[ωB97M-V//r2SCAN+rVV10] SnF4(001), reaction Sn* + 4 F* + 4 CH3SH(g) → Sn vacancy + Sn(SCH3)4(g) + 4 HF(g) at a top Sn atom (originally bonded to 6 F), 1.65 nm² cell (remark: r2SCAN+rVV10 missed its lab check on which materials etch): energy of the overall reaction per atom removed = 3.65 eV
[HSE06 on r2SCAN geometries] amorphous mixed oxide of indium, gallium and zinc in the atomic proportions 2:1:1, O atom (bonded to 1 In and 2 Ga; 2.65 Å from the defect) at interstitial H (charge -1; as a hydroxyl; nearest metals Zn at 2.6 Å, Ga at 2.7 Å, In at 2.7 Å, In at 2.7 Å and Zn at 3.1 Å) (remark: such values missed their lab check; a learned potential made the glass; it may ionize in a larger cell; metals trap two of the electrons, and in HSE06 such forms are almost never as stable as charge +1): ¹⁷O C_Q = 6.01 MHz
[transition-state theory with Eckart tunneling on PW6B95-D3(BJ)//ωB97X-D3(BJ)] gas-phase ligand exchange Cu(P(CH3)3)(acac) + Zn(C2H5)2 → Cu(P(CH3)3)(C2H5) + Zn(C2H5)(acac), acac: acetylacetonate (remark: not checked against measurements; a lower saddle may exist; overstated, as the saddle lies below the reactants; another path may be far faster): log10 of the high-pressure-limit rate constant (cm³ molecule⁻¹ s⁻¹) at 100 °C = -13.5, log10 of the high-pressure-limit rate constant (cm³ molecule⁻¹ s⁻¹) at 200 °C = -14.3, log10 of the high-pressure-limit rate constant (cm³ molecule⁻¹ s⁻¹) at 300 °C = -14.7, log10 of the high-pressure-limit rate constant (cm³ molecule⁻¹ s⁻¹) at 400 °C = -15.0
[r2SCAN on r2SCAN+rVV10 geometries] bare (111)-oriented copper surface, C atom (bonded to H, N and 2 C; one of 2 alike) of intact adsorbed (di-sec-butylamino)silane, at a coverage of 1.14/nm²: Bader atomic charge q(C) in the electronic ground state = 0.38 e, difference between the highest and lowest initial-state C 1s shifts of like atoms = 0.07 eV
[HSE06 hybrid DFT] beta-Ga2O3 (space group C2/m), Fe on Ga's site next to interstitial Li, in its lowest form at each charge (remark: the pair may not be bound; the supercell may bias an open shell's anisotropy; not checked against measurements): hydrostatic strain-induced shift in formation energy for charge state q = +2 at ΔV/V = -1.5%, with EF at the valence band maximum = 92 meV, hydrostatic strain-induced shift in formation energy for charge state q = +2 at ΔV/V = +1.5%, with EF at the valence band maximum = -88 meV, ΔE_form (-2% biaxial strain, (001) plane, q = +2, EF at VBM) = 273 meV, ΔE_form (+2% biaxial strain, (001) plane, q = +2, EF at VBM) = -51 meV, change in defect formation energy at -1% strain under uniaxial stress along [100], charge state +2, Fermi level at the VBM = 57 meV, change in defect formation energy at +1% strain under uniaxial stress along [100], charge state +2, Fermi level at the VBM = -60 meV
[DFT (PBEsol)] O4 Si1 Zr1 (space group I41/amd, No. 141), N(i) diffusion, path: the lowest for long-range travel, charge +3 (remark: not checked against measurements): activation barrier for hopping = 2.36 eV, ΔVm (> 0 if the migration barrier rises under compression) = 1.7 Å3, biaxial strain sensitivity of the activation energy for migration, (001) plane, tension positive = 24 meV/%, (∂Em/∂ε)_min over orientations, uniaxial stress along [100], tension positive = -21 meV/%, upper limit over orientations of the slope of hopping barrier versus tensile strain, uniaxial loading along [100] = 43 meV/%
[r2SCAN meta-GGA] amorphous indium zinc oxide with an atomic In:Zn ratio of 2:1, In atom (bonded to 5 O; 3.45 Å from the defect) at an O vacancy (charge 0; the missing O was bonded to 3 In; nearest metals In at 1.7 Å, In at 2.1 Å, In at 3.4 Å, In at 3.6 Å and In at 3.8 Å) (remark: not checked against measurements; a learned potential made the glass; it may ionize in a larger cell; with the core hole its sign may differ): In 1s XPS binding energy shift (initial-state approximation) referenced to the mean of all In sites in the defect-free film = -0.22 eV, initial-state ΔBE(In 1s) vs. the same atom without the defect = -0.11 eV
[r2SCAN+rVV10] OH-terminated α-cristobalite SiO2(101) with 4.9 single Si-OH groups per nm², band of the Si-O stretch of OH bonded to Hf and Si (mixed with the torsion of OH bonded to Si; 2 modes per cell) at the reacting site before the step Hf-O-H* + AlMe3 → Hf-O-AlMe2* + CH4 (earlier: HfCl4 binds at O-H and loses Cl as HCl, then H2O replaces the grafted group's Cl with OH, releasing HCl (three times)), 1.6 nm² per periodic cell: average interatomic distance in the bonds that stretch = 1.668 Å, Cartesian IFC between the bonded atoms in the bond direction = 19.9 eV/Å², relative contribution of the named vibration to the band = 47 %
[r2SCAN on HSE06 geometries] wurtzite AlN (space group P63mc), S on N's site next to Ti on Al's site, charge 0, spin 1, about C3v symmetry, nucleus: Ti with 4 N at 2.04 to 2.42 Å and 1 S at 2.35 Å, part of the defect and with the most spin (remark: transition-metal guests' couplings missed their lab check; the orbital term is left out, and may be large; in a test radical the isotropic part was over 25% off the all-electron value): dipolar hyperfine constant T for ⁴⁷Ti (A∥ = a_iso + 2T) = -5.76 MHz
[r2SCAN-D4/SMD//B3LYP-D4] Si-N bond breaking by acid hydrolysis (H3O⁺ in water, Si3N4 cluster model Si(NH2)3-NH2), associative path, 1 extra explicit water, 1 M etchant (remark: this method missed its lab check; with so few waters the barrier may be far off; ωB97M-V's Si-N barriers are far below those from measured etch rates): largest free energy barrier at 25 °C measured from the reactants or any preceding minimum = 35.8 kJ mol⁻¹, base-10 logarithm of the per-bond Eyring rate in s⁻¹ at 25 °C and an etchant concentration of 1 mol L⁻¹ = 6.5
[LAK on r2SCAN geometries] amorphous mixed oxide of indium, gallium and zinc in the atomic proportions 4:1:1, O atom (bonded to 1 In, 1 Ga and 1 Zn at 1.82 to 2.23 Å), defect-free quenched configuration #7 (remark: such values missed their lab check; a learned potential made the glass): ¹⁷O C_Q = 5.52 MHz
[G0W0@ωB97X-D3(BJ)//ωB97X-D3(BJ)] gaseous AlCl2(NHtBu), name: (tert-butylamido)dichloroaluminium (remark: not checked against measurements): binding energy of the occupied level numbered 20 from the HOMO, degenerate sets counted once = 27.6 eV
[DFT (PBEsol)] O2 Ti1 (space group P42/mnm, No. 136), rutile-type structure, shear on (001) along [010], other stresses relaxed (remark: past the first instability in r2SCAN): Cauchy shear stress at 33.2% shear strain = 3.89 GPa, Cauchy shear stress at 35% shear strain = 6.09 GPa
[optB88-vdW//rev-vdW-DF2] reaction Zr(N(CH3)2)3Cp(g) + 3 SiH2I2(g) → ZrSi2(s) + CpH(g) + SiI4(g) + 3 CH3NCH2(g) + 3 H2(g) + 2 HI(g) (remark: this method missed its lab check, putting depositions too far uphill): electronic contribution to the reaction energy = 5.54 eV, thermodynamic driving force as ΔG of reaction at 200 °C, each gas at 1 bar = 1.27 eV, thermodynamic driving force as ΔG of reaction at 300 °C, each gas at 1 bar = 0.51 eV, thermodynamic driving force as ΔG of reaction at 400 °C, each gas at 1 bar = -0.25 eV
[rev-vdW-DF2] Co(CH2CHCH2)(CO)3(a) → Co(CH2CHCH2)(CO)2(a) + CO(a), CoSi2(110), Co/Si termination (remark: this method missed its lab check; an adsorbed state has a lower form, perhaps behind a barrier; DFT didn't follow the whole path): activation energy from the adsorbed reactant = 0.14 eV
[LAK ΔSCF on r2SCAN geometries] amorphous indium gallium oxide with an atomic In:Ga ratio of 2:1, metal with a share of the trapped electrons at an O vacancy holding one H (charge -1; with two electrons trapped on metals) (remark: not checked against measurements; a learned potential made the glass; without the cell's charged background, about 0.2 eV higher per unit of positive charge; most sites may ionize in a larger cell; some sites aren't minima in HSE06; some sites include a lasting rearrangement of the glass; most sites are probably less stable than at charge +1): avg. ΔBE(Ga 2p) (16 Ga sites, vs. mean Ga BE of the defect-free film) = -0.63 eV, Ga 2p XPS binding-energy shift from the element's average in the defect-free film (lowest of 16 sites occupied by Ga) = -1.01 eV, Ga 2p BE shift vs. the defect-free film's Ga mean (highest of 16 sites occupied by Ga) = -0.38 eV, average Ga 2p binding energy shift of the 11 Ga atoms coordinated by 3 O, with respect to the Ga average in the defect-free film = -0.61 eV, average Ga 2p binding energy shift of the 4 Ga atoms coordinated by 4 O, with respect to the Ga average in the defect-free film = -0.65 eV, avg. ΔBE(In 3d) (26 In sites, vs. mean In BE of the defect-free film) = -0.42 eV